The (100) facet of IrPdGe2 [Pmn21] (10.9 Å film) was studied in vdW-DF3-opt2 (remark: doubtful: it includes the strain energy of another functional's geometry), where its surface energy equals 1.73 J/m2.

Within r2SCAN+SOC, a neutral Pd vacancy in Pt5Pd2Zn [C2/m] (32-atom cell) is found to have a density of electronic states g(E) within roughly 0.4 eV on either side of the Fermi level of 0.934 states/eV per atom.

A neutral vacancy on the magnesium sublattice in Mg2VO3 [Immm] (48-atom cell, from the pure elements) was studied in PBEsol, where its E_form equals 1.20 eV.

A neutral hydrogen interstitial in PdTe [R-3m] (28-atom cell, Te-rich) was studied in HSE06 (remark: doubtful: it includes the strain energy of another functional's geometry), where its E_form equals 1.12 eV.

Within HSE06, Zr substituting for Ti in TiRuAl2 [F-43m] (1 in 16) is found to have a substitution energy of 0.35 eV.

Within LDA, Rb2NiCl5 [I4mm] is found to have a harmonic average of the effective mass of holes over crystal directions of 1.972 m_e and a max. atomic spin moment m_s of 0.634 μ_B.

A gallium atom occupying a germanium lattice site (site 1 of 2) in SrLaRu2Ge2 [P4mm] (1 in 8) was studied in HSE06, where its substitution energy equals 0.45 eV.

Within r2SCAN, a tantalum atom occupying a zinc lattice site in ZnTe (1 in 16) is found to have an a-axis length of 6.148 angstrom, a mean dopant–neighbour distance over the 4 closest atoms of 2.733 angstrom and a ΔV_atom/V_atom of 1.705 %.